CoMgRuV (F-43m), neutral Vac_Mg defect, 32-atom cell, chemical potentials of the pure elements by PET-OMat-S (machine-learned potential) -> defect formation energy 1.92 eV
AlGa3P4 (I-42m), Sn_P defect, sublattice concentration 1/16 by revTPSS -> theoretical widest gap near the Fermi level 0.655 eV, theoretical gap between filled and empty levels 0.000 eV
C-type gadolinia, vanadium substituting for Gd (site 2 of 2), sublattice concentration 1/16 by DFT-r2SCAN -> net spin moment of the cell 107 μB, largest spin moment on one atom 6.853 μB
Ge6Ta5V5 (Amm2), Ga_Ge defect (site 2 of 4), sublattice concentration 1/12 by SevenNet-0 (machine-learned potential) -> substitution energy 0.32 eV
Pt3Se5Te (R3), 2D sheet, 2-layer slab by HSE06+D3(BJ) (remark: doubtful) -> ionization energy 5.51 eV
Zr2N (I41/amd), (001) surface, 9.5 Å film by MS1 -> work function 3.18 eV
Ac3O4I (P4/mmm), neutral O interstitial, 32-atom cell, from the pure elements by DFT-HSE06 (remark: doubtful: it includes the strain energy of another functional's geometry) -> defect formation energy 0.61 eV
Sc6GeTe3S2 (C2) by DFT (LDA) (remark: doubtful: it includes the strain energy of another functional's geometry) -> energy of formation -1.44 eV/atom
S3SeZn4 (P6_3mc), P_Se defect, sublattice concentration 1/6 by PET-MAD-S 1.6 (machine-learned potential) -> substitution energy 1.80 eV
MgCd2HgTe4 (I-42m), neutral Hg-on-Mg antisite, 40-atom cell by DFT-PBEsol -> theoretical widest gap near the Fermi level 0.531 eV, theoretical gap between filled and empty levels 0.531 eV
(11-20) AlCNbZr surface (P-3m1), thickness t = 8.0 Å by DFT (LDA) (remark: doubtful: it includes the strain energy of another functional's geometry) -> surface energy 2.60 J/m2
Al8Co3Cu2Ni2Pt (I4mm) by MACE-MPA-0 (machine-learned potential) -> energy of formation -0.56 eV/atom
TiS2I2 (P-1), sheet, 1 layer by HLE17 -> ionization energy 7.29 eV
CrLaO8P2 (P-3), neutral Cr_P defect, 36 atoms per supercell by DFT-r2SCAN -> net spin moment of the cell 10 μB, largest spin moment on one atom 2.513 μB
γ-Nb4N3 (I4/mmm), Ce substituting for Nb (4-fold site), 12.5% Ce by DFT-HSE06 -> density of states within about 0.4 eV of the Fermi level 0.401 states/eV per atom
P2Se4Zr5 (C2/m), neutral V_Se defect (6-fold site), 33 atoms per supercell by vdW-DF3-opt1 -> density of states within about 0.4 eV of the Fermi level 0.479 states/eV per atom
Sb2SeTe2 (P21/m), sheet, 2 layers by HSE06+D3 -> ionization energy 5.12 eV
zirconium tritelluride (P2_1/m), P_Te defect (site 3 of 3), sublattice concentration 1/24 by DFT (LDA) -> substitution energy 1.61 eV
Fe3Sn (P63/mmc), Ga substituting for Fe, 1 in 18 by DFT-r2SCAN -> density of states within about 0.4 eV of the Fermi level 0.520 states/eV per atom, spin polarisation near the Fermi level -36.11 %, net spin moment of the cell 43.07 μB, largest spin moment on one atom 2.657 μB
NaSrRu2O6 (Pmc21), neutral Sr vacancy, 40-atom cell by PBEsol+DMFT -> largest lasting moment of a d shell in the paramagnet 1.600 μB, largest instantaneous moment of a d shell 2.174 μB
TiW7 (P4/mmm), neutral Ti vacancy, 32-atom cell by DFT-PBEsol -> density of states within about 0.4 eV of the Fermi level 0.551 states/eV per atom
(11-20) Cd2MgSe5Sn2 surface (R3m), thickness t = 6.1 Å by DFT-PBEsol -> surface energy 0.58 J/m2
Cd3SSe2 (P63mc) by DFT-r2SCAN -> theoretical widest gap near the Fermi level 1.159 eV, theoretical gap between filled and empty levels 1.159 eV
F6HgNaRb2 (Fm-3m), O_F defect, sublattice concentration 1/24 by HSEsol (remark: doubtful: the cell isn't fully relaxed) -> density of states within about 0.4 eV of the Fermi level 0.240 states/eV per atom